Simulation summary

We ran r2SCAN on BaIrBiF (P4/nmm, No. 129) and found that its bulk modulus is 65 GPa. When Pt2CuZn (I4/mmm, No. 139) is calculated with r2SCAN+rVV10, the formation energy is -0.42 eV/atom.